Computed values

Formula	Symmetry	Case	Theory	Result	measured
tetragonal Ca$_4$PbTe$_5$	I4/mmm	[100]–[001] shear strain: +1.8%	DFT-r2SCAN	lowest optical phonon at the zone centre (negative if imaginary) 29.14 cm⁻¹	-
orthorhombic Sc$_4$GaAs$_5$	Imm2	-	DFT-r2SCAN	lowest optical phonon at the zone centre (negative if imaginary) 35.38 cm⁻¹	-
ZnTl2	I4/mcm	on the lattice of ZnIn2	vdW-DF-cx	lowest optical phonon at the zone centre (negative if imaginary) 41.36 cm⁻¹	-
two-layer pseudowollastonite (CaSiO$_3$)	-	[001] axis strained uniaxially by +2.4%	DFT-r2SCAN	lowest optical phonon at the zone centre (negative if imaginary) 80.14 cm⁻¹; mean electronic relative permittivity 2.718; long-wavelength refractive index (mean over directions) 1.649	unstrained CaSiO3 (pseudowollastonite, C2/c): refractive index 1.611 (at 589 nm)
delafossite RhPdO$_2$	-	-3% [11$\bar{2}$0] uniaxial strain, lateral dimensions fixed	DFT-HSE06	lowest optical phonon at the zone centre (negative if imaginary) 154.3 cm⁻¹	-
rhombohedral ordered In$_{0.75}$Ga$_{0.25}$Se$_{0.5}$S$_{0.5}$	R3m	(0001) biaxial strain, ε = +2%	HSE06+D3(BJ)	lowest optical phonon at the zone centre (negative if imaginary) 24.45 cm⁻¹	-
YGa2AlN4	I-4	-	PET-MAD-S 1.6+D3(BJ) (machine-learned potential)	lowest optical phonon at the zone centre (negative if imaginary) 199.0 cm⁻¹	-
C40 TaGe$_2$	-	pressure: 10 GPa	DFT-HSE06	lowest optical phonon at the zone centre (negative if imaginary) 82.40 cm⁻¹	-
Na2LaTlI6	R3	-	r²SCAN+D4	lowest optical phonon at the zone centre (negative if imaginary) 25.70 cm⁻¹; mean electronic relative permittivity 3.800; long-wavelength refractive index (mean over directions) 1.950; birefringence (extraordinary less ordinary index) -0.001	-
trigonal CrCdInF$_6$	P312	-	DFT-HSE06	lowest optical phonon at the zone centre (negative if imaginary) 49.38 cm⁻¹	-
trigonal Al$_3$BP$_3$Sb	P3m1	pressure: 2 GPa	DFT-r2SCAN	lowest optical phonon at the zone centre (negative if imaginary) 48.13 cm⁻¹	-
K2YO6I	Fm-3m	-	DFT-r2SCAN	lowest optical phonon at the zone centre (negative if imaginary) 107.0 cm⁻¹; mean electronic relative permittivity 3.416; long-wavelength refractive index (mean over directions) 1.848; birefringence (extraordinary less ordinary index) 0.000	-